{"formula": "XeF2 on the Si(100)-(2×1):Cl surface, one Cl on every dimer atom", "case": "molecular adsorbate, areal density 0.85 nm⁻²", "xc": "ωB97M-V//r2SCAN+rVV10", "remark": "not checked against measurements; at best metastable, as a reacted form is lower in r2SCAN+rVV10", "energy of adsorption, negative when adsorption is favorable [eV]": -0.39}
{"formula": "InMe3 adsorbed on bare CoSi2(111), ending in a Si-Co-Si trilayer", "case": "coverage 0.91 per nm², intact", "xc": "rev-vdW-DF2", "remark": "not checked against measurements; at best metastable, as a reacted form is lower in r2SCAN+rVV10", "energy of adsorption, negative when adsorption is favorable [eV]": -0.79}
{"formula": "2,2,6,6-tetramethyl-3,5-heptanedione (enol) adsorbed on Ru(0001), with a quarter layer of O in hcp hollows (2×2)", "case": "molecular adsorbate, areal density 0.57 nm⁻²", "xc": "rev-vdW-DF2", "remark": "not checked against measurements", "energy of adsorption, negative when adsorption is favorable [eV]": -1.01}
{"formula": "HfCl4 adsorbed on a free monolayer of MoS2, with one top S in 16 missing", "case": "coverage 0.72 per nm², intact", "xc": "r2SCAN+rVV10", "remark": "not checked against measurements", "energy of adsorption, negative when adsorption is favorable [eV]": -0.52}
{"formula": "GaMe3 adsorbed on bare hexagonal La2O3(0001)", "case": "molecular adsorbate, areal density 0.83 nm⁻²", "xc": "RPBE-D3//r2SCAN+rVV10", "remark": "not checked against measurements", "energy of adsorption, negative when adsorption is favorable [eV]": -1.27}
{"formula": "Ge(NMe2)4 adsorbed on hydroxylated α-Al2O3(0001), with 15.3 bridging OH per nm²", "case": "molecular adsorbate, areal density 0.73 nm⁻²", "xc": "rev-vdW-DF2//r2SCAN+rVV10", "remark": "not checked against measurements", "energy of adsorption, negative when adsorption is favorable [eV]": -0.87}
{"formula": "Sb(SiMe3)3 adsorbed on α-cristobalite SiO2(101) with 4.9 single silanols per nm²", "case": "coverage 0.61 per nm², intact", "xc": "RPBE-D3//r2SCAN+rVV10", "remark": "the same calculation in r2SCAN+rVV10 missed its lab check", "energy of adsorption, negative when adsorption is favorable [eV]": -0.87}
{"formula": "H2S on a distorted clean cubic TaN(100) surface", "case": "molecular adsorbate, areal density 0.65 nm⁻²", "xc": "RPBE", "remark": "the same calculation in r2SCAN+rVV10 missed its lab check; the thin slab distorts; the surface is metastable, as it has a lower form; at best metastable, as a reacted form is lower in r2SCAN+rVV10", "energy of adsorption, negative when adsorption is favorable [eV]": -0.24}
{"formula": "TiCl4 adsorbed on a clean 4H-SiC (11-20) slab", "case": "molecular adsorbate, areal density 0.93 nm⁻²", "xc": "r2SCAN+rVV10", "remark": "this method missed its lab check", "energy of adsorption, negative when adsorption is favorable [eV]": -3.03}
{"formula": "pyridine adsorbed on hydroxylated monoclinic HfO2(001), with 7.6 bridging OH per nm²", "case": "coverage 0.95 per nm², intact", "xc": "rev-vdW-DF2//r2SCAN+rVV10", "remark": "not checked against measurements", "energy of adsorption, negative when adsorption is favorable [eV]": -0.94}
{"formula": "benzene adsorbed on bare Co(0001)", "case": "coverage 1.19 per nm², intact", "xc": "r2SCAN+rVV10", "remark": "this method missed its lab check", "energy of adsorption, negative when adsorption is favorable [eV]": -1.79}
{"formula": "Zr(NEtMe)4 adsorbed on β-Si3N4(0001) with 6.0 NH2 and 6.0 NH per nm²", "case": "molecular adsorbate, areal density 0.67 nm⁻²", "xc": "RPBE-D3//r2SCAN+rVV10", "remark": "not checked against measurements", "energy of adsorption, negative when adsorption is favorable [eV]": -1.00}
{"formula": "AlF3 adsorbed on the Rh(211) surface", "xc": "rev-vdW-DF2", "remark": "this method missed its lab check", "E_ad (negative = bound) [eV]": -1.71, "formation energy with Al(s), HF(g) and H2(g) as reference states [eV]": -5.43}
{"formula": "CO2 adsorbed at the bare (010) face of β-Ga2O3", "case": "molecular adsorbate, areal density 0.73 nm⁻²", "xc": "rev-vdW-DF2//r2SCAN+rVV10", "remark": "the surface is metastable, as it has a lower form", "energy of adsorption, negative when adsorption is favorable [eV]": -1.26}
{"formula": "MoOI3 adsorbed on Si-terminated hexagonal MoSi2(10-11)", "xc": "rev-vdW-DF2", "remark": "this method missed its lab check; the surface itself rearranges", "E_ad (negative = bound) [eV]": -3.72, "E_f (vs. Mo(s), HI(g), H2O(g), H2(g)) [eV]": -4.46}
{"formula": "AlEt3 adsorbed on fluorinated wurtzite ZnO(10-10), with 11.9 F per nm²", "case": "molecular adsorbate, areal density 0.75 nm⁻²", "xc": "RPBE-D3//r2SCAN+rVV10", "remark": "not checked against measurements; counts from the monomer, though the vapour can be largely dimers; the surface is metastable, as it has a lower form; a bond of the surface opens", "energy of adsorption, negative when adsorption is favorable [eV]": -1.65}
{"formula": "HNEtMe adsorbed on bare monoclinic ZrO2(-111)", "case": "coverage 0.75 per nm², intact", "xc": "ωB97M-V//r2SCAN+rVV10", "energy of adsorption, negative when adsorption is favorable [eV]": -1.67}
{"formula": "Hf(MeCp)2Me(OMe) adsorbed on Si0.5Ge0.5(100)-(2×1), with one H on each dimer atom", "case": "molecular adsorbate, areal density 0.41 nm⁻²", "xc": "HSE06-D3//r2SCAN+rVV10", "remark": "not checked against measurements; one random arrangement of the alloy", "energy of adsorption, negative when adsorption is favorable [eV]": -0.82}
{"formula": "CF4 adsorbed on the clean Cu(111) surface", "case": "molecular adsorbate, areal density 1.14 nm⁻²", "xc": "r2SCAN+rVV10", "remark": "this method missed its lab check", "energy of adsorption, negative when adsorption is favorable [eV]": -0.21}
{"formula": "SiMe3(OEt) adsorbed on bare TiN(100)", "case": "molecular adsorbate, areal density 0.86 nm⁻²", "xc": "rev-vdW-DF2", "remark": "the same calculation in r2SCAN+rVV10 missed its lab check", "energy of adsorption, negative when adsorption is favorable [eV]": -0.87}
{"formula": "H2O adsorbed on bare Ge(111), with adatoms and rest atoms (2×2)", "case": "coverage 0.60 per nm², intact", "xc": "ωB97M-V//r2SCAN+rVV10", "remark": "the same calculation in r2SCAN+rVV10 missed its lab check", "energy of adsorption, negative when adsorption is favorable [eV]": -0.26}
{"formula": "NbCl5 adsorbed on a bare anatase TiO2(101) slab", "case": "molecular adsorbate, areal density 0.86 nm⁻²", "xc": "RPBE-D3//r2SCAN+rVV10", "remark": "not checked against measurements; at best metastable, as a reacted form is lower in r2SCAN+rVV10", "energy of adsorption, negative when adsorption is favorable [eV]": -1.56}
{"formula": "Al(CH3)3 adsorbed on W(110)", "xc": "optB88-vdW//rev-vdW-DF2", "remark": "the same calculation in rev-vdW-DF2 missed its lab check; some starts fell apart, so it may be short-lived", "E_ad (negative = bound) [eV]": -1.76, "formation energy with Al(s), CH4(g) and H2(g) as reference states [eV]": 0.07}
{"formula": "ZnMe2 adsorbed on amorphous InGaZnO4 with 6.9 OH per nm²", "case": "coverage 0.86 per nm², intact", "xc": "RPBE-D3//r2SCAN+rVV10", "remark": "not checked against measurements; one small patch, and a learned potential made the glass; the surface is metastable, as it has a lower form", "energy of adsorption, negative when adsorption is favorable [eV]": -0.76}